Q: What does r²SCAN give for CsCl-type CaPd (Pm-3m)?
A: The spectral bandwidth of optical hyperbolicity is 0.00 eV, the chroma C* is 18, the CIELAB L* is 85, the a* value is 1, the b* (yellowness/blueness) is 18 and the lowest principal plasma energy is 4.81 eV.